Simulation summary

compound, symmetry, system, theory, remark, static k value
CdZn₃Te₄, P4̄m2, (001)-plane biaxial strain: -0.8%, GGA-PBEsol, doubtful, 11.6